Computed values

Compound & Space group & Case & Theory & Remark & Result \\
\hline
CdIr₇ & Fm-3m, no. 225 & using the Ir₇In cell parameters & HSE06 & doubtful & density of states within about 0.2 eV of the Fermi level 0.541 states/eV per atom \\
CuCo₃Mo₂ & R-3m, no. 166 & - & r2SCAN & doubtful: the cells may be in different spin or electronic states, so their differences needn't come from the stated change & density of states within about 0.2 eV of the Fermi level 0.841 states/eV per atom; shear modulus (Hill average) 93.96 GPa; Young's modulus (Hill average) 248.4 GPa; elastic constant C11 391.2 GPa; elastic constant C12 181.4 GPa; elastic constant C13 147.8 GPa \\
AuLaAs & P3m1, no. 156 & - & r2SCAN & - & density of states within about 0.2 eV of the Fermi level 0.521 states/eV per atom; mean Fermi velocity 4.297 10⁵ m/s; Drude plasma energy (mean over directions) 3.463 eV; Drude plasma energy (in the basal plane) 3.337 eV; Drude plasma energy (along c) 3.704 eV; resistivity times mean free path, ρλ (mean over directions) 20.26 10⁻¹⁶ Ω m² \\
InCu₅ & C2/m, no. 12 & ε_biax = -1.5% in the (001) plane & r²SCAN+SOC & - & density of states within about 0.2 eV of the Fermi level 0.296 states/eV per atom \\
CaAlAs & I4/mmm & - & HSE06 & - & density of states within about 0.2 eV of the Fermi level 0.408 states/eV per atom \\
TaMn4Os & F-43m & - & WC & - & density of states within about 0.2 eV of the Fermi level 0.951 states/eV per atom \\
CuAgO₂ & Pmmm, no. 47 & - & HSE06 & doubtful: the run may have ended in a false, metastable or unconverged electronic or spin state & density of states within about 0.2 eV of the Fermi level 0.343 states/eV per atom; mean Fermi velocity 3.247 10⁵ m/s \\
Zr₂WTaC₄ & Pmm2, no. 25 & - & r2SCAN & - & density of states within about 0.2 eV of the Fermi level 0.606 states/eV per atom \\
Ta4Ru3Al & P4/mmm & - & LDA & - & density of states within about 0.2 eV of the Fermi level 0.963 states/eV per atom \\
GeSi2 & Fddd & - & PBEsol & - & density of states within about 0.2 eV of the Fermi level 0.444 states/eV per atom \\
RhTa & Cmcm, no. 63 & - & LDA & - & density of states within about 0.2 eV of the Fermi level 0.735 states/eV per atom; mean Fermi velocity 3.795 10⁵ m/s \\
Nb & Fddd, no. 70 & - & r2SCAN & - & density of states within about 0.2 eV of the Fermi level 1.060 states/eV per atom; mean Fermi velocity 5.846 10⁵ m/s \\
PtGe₂ & Pnnm, no. 58 & +3.6% strain applied along the [001] axis & HSE06 & - & density of states within about 0.2 eV of the Fermi level 0.317 states/eV per atom; energy relative to the unstrained cell 6.916 meV/atom; uniaxial stress, positive in tension 2.858 GPa \\
VPtNi & P-6m2 & - & PBEsol & - & density of states within about 0.2 eV of the Fermi level 0.709 states/eV per atom; mean Fermi velocity 4.223 10⁵ m/s \\
Ni₂La₂GeSi & P-6m2, no. 187 & - & PBEsol & - & density of states within about 0.2 eV of the Fermi level 1.004 states/eV per atom; shear modulus (Hill average) 29.39 GPa; Young's modulus (Hill average) 80.10 GPa; elastic constant C11 145.4 GPa; elastic constant C12 98.23 GPa; elastic constant C13 67.43 GPa \\
PdNb₅ & Cmmm, no. 65 & - & LDA & - & density of states within about 0.2 eV of the Fermi level 0.818 states/eV per atom \\
Ga2Al2N3P & P3m1 & - & HSE06 & - & density of states within about 0.2 eV of the Fermi level 0.022 states/eV per atom; shear modulus (Hill average) 89.39 GPa; Young's modulus (Hill average) 225.5 GPa; elastic constant C11 282.4 GPa; elastic constant C12 97.34 GPa; elastic constant C13 85.82 GPa \\
Hg₄Cu₃Au & P4/mmm, no. 123 & - & PBEsol & - & density of states within about 0.2 eV of the Fermi level 0.274 states/eV per atom \\
V₃S₅Se & Cm, no. 8 & - & SCAN+rVV10 & - & density of states within about 0.2 eV of the Fermi level 0.484 states/eV per atom \\
Hf₄CO₃ & Pm-3m, no. 221 & - & LDA & - & density of states within about 0.2 eV of the Fermi level 0.404 states/eV per atom \\
Cu₃Pt₂ & R-3m, no. 166 & ε_biax = +1.2% in the (0001) plane & r2SCAN & - & density of states within about 0.2 eV of the Fermi level 0.370 states/eV per atom; energy relative to the unstrained cell 4.128 meV/atom; mean in-plane stress, positive in tension 3.959 GPa \\
InCuSc & F-43m, no. 216 & using the ScZnIn cell parameters & r2SCAN & - & density of states within about 0.2 eV of the Fermi level 1.094 states/eV per atom; mean Fermi velocity 2.872 10⁵ m/s; Drude plasma energy (mean over directions) 3.828 eV; resistivity times mean free path, ρλ (mean over directions) 13.11 10⁻¹⁶ Ω m² \\
ZrRuRhGa & F-43m & - & r²SCAN-L & - & density of states within about 0.2 eV of the Fermi level 0.101 states/eV per atom \\
LaPdGe₂Sn & I4mm, no. 107 & - & HSE06 & - & density of states within about 0.2 eV of the Fermi level 0.220 states/eV per atom \\